Computed values

Formula  System  Theory  Remark  Activation barrier from the separately adsorbed reactants [eV]
reaction Ni(iPr-amd)2* + H* → Ni(iPr-amd)* + HiPr-amd* on Si-terminated NiSi2(111)  HiPr-amd: N,N'-diisopropylacetamidine, iPr-amd: N,N'-diisopropylacetamidinate  r²SCAN+rVV10//rev-vdW-DF2  the same calculation in rev-vdW-DF2 missed its lab check; the path may rise further; only an estimate, as no saddle converged  1.61
reaction NbF₅* + H* → NbF₄* + HF* on Si-terminated NbSi₂(101̄2) precovered with 9.8 H per nm²  1.53 nm² cell  RPBE//rev-vdW-DF2  it may split as it lands; the surface itself rearranges; the layer rearranges into a higher form than its reference, and a lower one may exist; the barrier may be too low, as DFT didn't follow the whole path; DFT didn't follow the whole path  2.15